Calculated properties

Ti$_3$ZrS$_8$ [#1] | r2SCAN | mean distance from Zr to its 7 nearest neighbours 2.594 Å
monoclinic ZrO2 [P21/c] | r2SCAN | mean distance from Zr to its 7 nearest neighbours 2.162 Å
TiZr$_3$S$_8$ [#1] | r2SCAN | mean distance from Zr to its 7 nearest neighbours 2.615 Å